First-principles data

1. wet chemical oxidation of the In-P bond in InP (cluster model In(OH)2(H2O)-PH2) by aqueous H2O2, no further explicit waters, etchant at 1 mol/L, multistep oxidation: DLPNO-CCSD(T)/CBS//B3LYP-D4 plus ωB97M-V/SMD solvation (remark: this method missed its lab check; B3LYP-D4 and ωB97M-V disagree, so the saddle may be misplaced; the metal has fewer neighbors than in many solids, so may react far more easily than its film; the metal may hold too few waters; ωB97M-V's barriers on metals are below measured ones) Gibbs energy barrier at 25 °C (largest rise from the reactants or any minimum reached first) 114.6 kJ/mol, log10 of the Eyring rate per bond in s⁻¹ (25 °C, 1 mol/L of etchant) -7.3
2. intermediate complex in the ligand exchange Rh(CH2CHCH2)(CO)2 + GeH4 → RhH(CO)2 + GeH3CH2CHCH2 in the gas phase, singlet, whose only reacting bonds are the old Rh-C and the new Rh-H: ωB97X-D3(BJ) Rh-C distance (bond that the reaction breaks) 2.16 Å, Rh-C Mayer bond order (bond that the reaction breaks) 1.55, Ge-H distance (bond that the reaction breaks) 2.45 Å, Ge-H Mayer bond order (bond that the reaction breaks) 0.08, Rh-H distance (bond that the reaction forms) 1.58 Å, Rh-H Mayer bond order (bond that the reaction forms) 0.80
3. OH-terminated m-HfO2(-111) (terminal OH: 2.3 nm⁻², bridging OH: 2.3 nm⁻²), surface O atom (bonded to 3 Hf, and to Ge of the adsorbate; 1.3 Å below the adsorbate-free surface's top heavy atom) beside reacted GeCl4 (split into Cl3Ge (on Hf and O) and Cl (on Hf)), coverage 0.76 per nm²: PBEsol ΔSCF on r²SCAN+rVV10 geometries (remark: its lab check passed, but had no case like this; other products may be lower) core-level O 1s binding energy (from the vacuum level of the adsorbate-free surface, calibrated to one measured line) 535.24 eV, core-level O 1s binding-energy shift (relative to the substrate's own line) -0.11 eV
4. gas-phase abstraction NbH3Cp2 + O → NbH2Cp2 + OH: PBE0-D3(BJ)//ωB97X-D3(BJ) (remark: the same calculation in ωB97M-V missed its lab check on transition metals' reaction enthalpies) reaction enthalpy at 298 K -176.0 kJ/mol